Computed values

## the gas-phase reaction BCl(NH2)2 → B(NH2)2 + Cl
a collision-limit estimate on ωB97M-V//PBE0-D3(BJ) results
remark: not checked against measurements
log10 of an upper bound on the high-pressure rate constant in s⁻¹ at 200 °C: -40.9
log10 of an upper bound on the high-pressure rate constant in s⁻¹ at 300 °C: -30.8
log10 of an upper bound on the high-pressure rate constant in s⁻¹ at 400 °C: -23.7

## gas-phase reaction SiCl3(hmds) → SiCl3 + hmds, hmds: bis(trimethylsilyl)amido
a collision-limit estimate on CCSD(T)//PBE0-D3(BJ) results
remark: not checked against measurements
log10 of an upper bound on the high-pressure rate constant in s⁻¹ at 200 °C: -31.1
log10 of an upper bound on the high-pressure rate constant in s⁻¹ at 300 °C: -22.0
log10 of an upper bound on the high-pressure rate constant in s⁻¹ at 400 °C: -15.5

## the gas-phase reaction BH2(NiPr2) → BH2 + NiPr2
a collision-limit estimate on ωB97M-V//PBE0-D3(BJ) results
remark: not checked against measurements
log10 of an upper bound on the high-pressure rate constant in s⁻¹ at 200 °C: -41.2
log10 of an upper bound on the high-pressure rate constant in s⁻¹ at 300 °C: -30.6
log10 of an upper bound on the high-pressure rate constant in s⁻¹ at 400 °C: -23.2

## gas-phase reaction HfCl4(PH3) → HfCl4 + PH3
a collision-limit estimate on r2SCAN-D4//PBE0-D3(BJ) results
remark: not checked against measurements; at the collision or kT/h limit
log10 of an upper bound on the high-pressure rate constant in s⁻¹ at 300 °C: 13.1

## gas-phase reaction NiCl2(NH2Me) → NiCl2 + MeNH2
a collision-limit estimate on ωB97M(2)//PBE0-D3(BJ) results
remark: not checked against measurements
log10 of an upper bound on the high-pressure rate constant in s⁻¹ at 200 °C: 2.0
log10 of an upper bound on the high-pressure rate constant in s⁻¹ at 300 °C: 4.6
log10 of an upper bound on the high-pressure rate constant in s⁻¹ at 400 °C: 6.4

## gas-phase reaction [AlMe2(SH)]2 → 2 AlMe2(SH)
a collision-limit estimate on r2SCAN-D4//PBE0-D3(BJ) results
remark: not checked against measurements
log10 of an upper bound on the high-pressure rate constant in s⁻¹ at 200 °C: 2.8
log10 of an upper bound on the high-pressure rate constant in s⁻¹ at 300 °C: 5.8
log10 of an upper bound on the high-pressure rate constant in s⁻¹ at 400 °C: 7.9

## gas-phase reaction ZnCl(OAc) → ZnCl + OAc
a collision-limit estimate on r2SCAN-D4//PBE0-D3(BJ) results
remark: not checked against measurements
log10 of an upper bound on the high-pressure rate constant in s⁻¹ at 200 °C: -24.5
log10 of an upper bound on the high-pressure rate constant in s⁻¹ at 300 °C: -17.0
log10 of an upper bound on the high-pressure rate constant in s⁻¹ at 400 °C: -11.7

## gas-phase reaction SbI2 → SbI + I
a collision-limit estimate on CCSD(T)//PBE0-D3(BJ) results
remark: not checked against measurements
log10 of an upper bound on the high-pressure rate constant in s⁻¹ at 200 °C: -6.0
log10 of an upper bound on the high-pressure rate constant in s⁻¹ at 300 °C: -2.3
log10 of an upper bound on the high-pressure rate constant in s⁻¹ at 400 °C: 0.3

## gas-phase reaction SnH3(OEt) → SnH2(OEt) + H
a collision-limit estimate on ωB97M(2)//PBE0-D3(BJ) results
remark: not checked against measurements
log10 of an upper bound on the high-pressure rate constant in s⁻¹ at 200 °C: -17.5
log10 of an upper bound on the high-pressure rate constant in s⁻¹ at 300 °C: -11.5
log10 of an upper bound on the high-pressure rate constant in s⁻¹ at 400 °C: -7.2

## gas-phase reaction Pt(PF3)2 → Pt(PF3) + PF3
a collision-limit estimate on ωB97M(2)//PBE0-D3(BJ) results
remark: not checked against measurements
log10 of an upper bound on the high-pressure rate constant in s⁻¹ at 200 °C: -2.6
log10 of an upper bound on the high-pressure rate constant in s⁻¹ at 300 °C: 0.9
log10 of an upper bound on the high-pressure rate constant in s⁻¹ at 400 °C: 3.4

## gas-phase reaction HfEt2 → HfEt + Et
a collision-limit estimate on r2SCAN-D4//PBE0-D3(BJ) results
remark: not checked against measurements
log10 of an upper bound on the high-pressure rate constant in s⁻¹ at 200 °C: -10.8
log10 of an upper bound on the high-pressure rate constant in s⁻¹ at 300 °C: -5.6
log10 of an upper bound on the high-pressure rate constant in s⁻¹ at 400 °C: -1.9

## the gas-phase reaction Co(MeCp)(cod) → Co(cod) + MeCp, cod: 1,5-cyclooctadiene
a collision-limit estimate on r2SCAN-D4//PBE0-D3(BJ) results
remark: not checked against measurements
log10 of an upper bound on the high-pressure rate constant in s⁻¹ at 200 °C: -21.5
log10 of an upper bound on the high-pressure rate constant in s⁻¹ at 300 °C: -14.0
log10 of an upper bound on the high-pressure rate constant in s⁻¹ at 400 °C: -8.8

## gas-phase reaction TiCp2(OEt)2 → TiCp2(OEt) + OEt
a collision-limit estimate on PBE0-D3(BJ) results
remark: not checked against measurements
log10 of an upper bound on the high-pressure rate constant in s⁻¹ at 200 °C: -7.4
log10 of an upper bound on the high-pressure rate constant in s⁻¹ at 300 °C: -2.4
log10 of an upper bound on the high-pressure rate constant in s⁻¹ at 400 °C: 1.0

## the gas-phase reaction Ag(iPr-fmd) → Ag + iPr-fmd, iPr-fmd: N,N'-diisopropylformamidinato
a collision-limit estimate on ωB97M-V//PBE0-D3(BJ) results
remark: not checked against measurements
log10 of an upper bound on the high-pressure rate constant in s⁻¹ at 200 °C: -6.3
log10 of an upper bound on the high-pressure rate constant in s⁻¹ at 300 °C: -2.2
log10 of an upper bound on the high-pressure rate constant in s⁻¹ at 400 °C: 0.7

## the gas-phase reaction GaBr3(C2H4) → GaBr3 + C2H4
a collision-limit estimate on ωB97M(2)//PBE0-D3(BJ) results
remark: not checked against measurements; a ligand is only loosely held
log10 of an upper bound on the high-pressure rate constant in s⁻¹ at 200 °C: 12.8

## gas-phase reaction Mo(NtBu)2Cl2 → Mo(NtBu)2Cl + Cl
a collision-limit estimate on CCSD(T)//PBE0-D3(BJ) results
remark: not checked against measurements
log10 of an upper bound on the high-pressure rate constant in s⁻¹ at 200 °C: -26.6
log10 of an upper bound on the high-pressure rate constant in s⁻¹ at 300 °C: -18.9
log10 of an upper bound on the high-pressure rate constant in s⁻¹ at 400 °C: -13.4

## gas-phase reaction InCl(NMe2)2 → InCl(NMe2) + NMe2
a collision-limit estimate on PBE0-D3(BJ) results
remark: not checked against measurements; a structure keeps a stray imaginary mode
log10 of an upper bound on the high-pressure rate constant in s⁻¹ at 200 °C: -1.1
log10 of an upper bound on the high-pressure rate constant in s⁻¹ at 300 °C: 2.7
log10 of an upper bound on the high-pressure rate constant in s⁻¹ at 400 °C: 5.4

## the gas-phase reaction P(OH) → P + OH
a collision-limit estimate on ωB97M(2)//PBE0-D3(BJ) results
remark: not checked against measurements
log10 of an upper bound on the high-pressure rate constant in s⁻¹ at 200 °C: -24.4
log10 of an upper bound on the high-pressure rate constant in s⁻¹ at 300 °C: -17.4
log10 of an upper bound on the high-pressure rate constant in s⁻¹ at 400 °C: -12.5

## gas-phase reaction BMe3(NH3) → BMe3 + NH3
a collision-limit estimate on r2SCAN-D4//PBE0-D3(BJ) results
remark: not checked against measurements
log10 of an upper bound on the high-pressure rate constant in s⁻¹ at 200 °C: 12.6

## gas-phase reaction Ir(Me-amd)(CO)2 → Ir(CO)2 + Me-amd, Me-amd: N,N'-dimethylacetamidinato
a collision-limit estimate on ωB97M(2)//PBE0-D3(BJ) results
remark: not checked against measurements; spin-orbit coupling is treated only roughly
log10 of an upper bound on the high-pressure rate constant in s⁻¹ at 200 °C: -29.4
log10 of an upper bound on the high-pressure rate constant in s⁻¹ at 300 °C: -20.9
log10 of an upper bound on the high-pressure rate constant in s⁻¹ at 400 °C: -14.9

## the gas-phase reaction SBr → S + Br
a collision-limit estimate on ωB97M(2)//PBE0-D3(BJ) results
remark: not checked against measurements
log10 of an upper bound on the high-pressure rate constant in s⁻¹ at 200 °C: -11.2
log10 of an upper bound on the high-pressure rate constant in s⁻¹ at 300 °C: -6.7
log10 of an upper bound on the high-pressure rate constant in s⁻¹ at 400 °C: -3.5

## gas-phase reaction As(SMe)3 → As(SMe)2 + SMe
a collision-limit estimate on PBE0-D3(BJ) results
remark: not checked against measurements
log10 of an upper bound on the high-pressure rate constant in s⁻¹ at 200 °C: -7.1
log10 of an upper bound on the high-pressure rate constant in s⁻¹ at 300 °C: -2.6
log10 of an upper bound on the high-pressure rate constant in s⁻¹ at 400 °C: 0.6

## gas-phase reaction SiH2(PMe3) → SiH2 + PMe3
a collision-limit estimate on PBE0-D3(BJ) results
remark: not checked against measurements
log10 of an upper bound on the high-pressure rate constant in s⁻¹ at 200 °C: -3.5
log10 of an upper bound on the high-pressure rate constant in s⁻¹ at 300 °C: 0.1
log10 of an upper bound on the high-pressure rate constant in s⁻¹ at 400 °C: 2.6

## gas-phase reaction MoCl2 → MoCl + Cl
a collision-limit estimate on PBE0-D3(BJ) results
remark: not checked against measurements
log10 of an upper bound on the high-pressure rate constant in s⁻¹ at 200 °C: -26.3
log10 of an upper bound on the high-pressure rate constant in s⁻¹ at 300 °C: -19.0
log10 of an upper bound on the high-pressure rate constant in s⁻¹ at 400 °C: -13.8